DFT results

HfVRh₆ (P4/mmm, no. 123) / r²SCAN / bulk elastic modulus: 258 GPa
V₄Ir₅Zn (P4/mmm, no. 123) / r²SCAN / bulk elastic modulus: 259 GPa